First-principles data

GGA-PBEsol gives B-type Gd₂O₃ (-3.6% biaxial strain in the (001) plane) a longest center-to-vertex distance in the Gd coordination polyhedron of 2.672 Å and a lattice strain Δd/d0 of the (001) planes of 2.467 %.